## K2CuP3S9 [P2_1/c, monoclinic]
r2SCAN+rVV10 shifted to the HSE06 gap results
refractive index in the long-wavelength limit: 2.18
optical dielectric constant: 4.75
refractive index at 589 nm: 2.28
long-wavelength birefringence: 0.058
optical birefringence at 589 nm: 0.083
νd: 15

## In3UBr7 [P1]
r2SCAN+U shifted to the HSE06 gap results
refractive index in the long-wavelength limit: 2.14
optical dielectric constant: 4.58
refractive index at 589 nm: 2.35
long-wavelength birefringence: 0.087
optical birefringence at 589 nm: 0.183
E_onset (direct absorption, α = 1/μm): 2.03 eV

## TlSn2Br5 [I4/mcm, tetragonal]
r2SCAN+rVV10 shifted to the HSE06 gap results
refractive index in the long-wavelength limit: 2.40
optical dielectric constant: 5.74
refractive index at 589 nm: 2.56
long-wavelength birefringence: 0.085
optical birefringence at 589 nm: 0.132
νd: 11

## CaMn2F10 [C2, monoclinic]
r2SCAN+U shifted to the HSE06 gap results
refractive index in the long-wavelength limit: 1.58
optical dielectric constant: 2.48
refractive index at 589 nm: 1.60
long-wavelength birefringence: 0.100
optical birefringence at 589 nm: 0.105
νd: 30

## iron orthotitanate [P2_1, monoclinic]
r2SCAN+U shifted to the HSE06 gap results
refractive index in the long-wavelength limit: 2.30
optical dielectric constant: 5.28
refractive index at 589 nm: 2.47
long-wavelength birefringence: 0.053
optical birefringence at 589 nm: 0.064
E_onset (direct absorption, α = 1/μm): 2.30 eV

## LiBa4Pa3S12 [Im-3m, cubic]
r2SCAN+rVV10 shifted to the HSE06 gap results
refractive index in the long-wavelength limit: 2.47
optical dielectric constant: 6.12
refractive index at 589 nm: 2.73
E_onset (direct absorption, α = 1/μm): 2.70 eV
calculated blueshift of the absorption onset from the bandgap: 0.02 eV
E_onset (direct absorption, α = 10/μm): 2.76 eV

## RbBiIn2Br6 [R3]
r2SCAN shifted to the HSE06 gap + SOC results
refractive index in the long-wavelength limit: 2.15
optical dielectric constant: 4.62
refractive index at 589 nm: 2.33
long-wavelength birefringence: 0.028
optical birefringence at 589 nm: 0.040
E_onset (direct absorption, α = 1/μm): 2.43 eV

## Ba5GeBi2 [Pnma, orthorhombic]
r2SCAN+rVV10 shifted to the HSE06 gap results
refractive index in the long-wavelength limit: 3.64
optical dielectric constant: 13.2
refractive index at 589 nm: 3.35
long-wavelength birefringence: 0.183
optical birefringence at 589 nm: 0.689
E_onset (direct absorption, α = 1/μm): 0.87 eV

## RbSr2PuBr8 [P2/m, monoclinic]
r2SCAN+rVV10 shifted to the HSE06 gap results
refractive index in the long-wavelength limit: 1.67
optical dielectric constant: 2.78
refractive index at 589 nm: 1.69
long-wavelength birefringence: 0.030
optical birefringence at 589 nm: 0.032
νd: 44

## Ca4AsPO [I4mm]
r2SCAN shifted to the HSE06 gap results
refractive index in the long-wavelength limit: 2.56
optical dielectric constant: 6.53
refractive index at 589 nm: 2.89
long-wavelength birefringence: 0.077
optical birefringence at 589 nm: 0.220
E_onset (direct absorption, α = 1/μm): 2.25 eV

## HfZrIr2Sb2 [Pm, monoclinic]
r2SCAN shifted to the HSE06 gap results
refractive index in the long-wavelength limit: 3.69
optical dielectric constant: 13.6
refractive index at 589 nm: 4.35
long-wavelength birefringence: 0.001
optical birefringence at 589 nm: 0.002
E_onset (direct absorption, α = 1/μm): 2.07 eV

## Tl4OF2 [I-42m, tetragonal]
r2SCAN+rVV10 shifted to the HSE06 gap results
refractive index in the long-wavelength limit: 2.51
optical dielectric constant: 6.30
refractive index at 589 nm: 3.12
long-wavelength birefringence: 0.221
optical birefringence at 589 nm: 0.616
E_onset (direct absorption, α = 1/μm): 2.14 eV